Computed values

r2SCAN on r2SCAN+rVV10 geometries gives a surface W atom (bonded to 10 W, and to Si of the adsorbate; level with the adsorbate-free surface's top heavy atom) beside reacted Si(OEt)4 (split into C6H15O3Si (on W) and C2H5O (on W)) on clean (110) surface of tungsten (θ = 0.88 nm⁻²) (remark: other products may be lower) a ground-state Bader charge of W of 0.00 e and an atoms-in-molecules (AIM) charge on W with the core vacancy present and its charge counted of -0.67 e.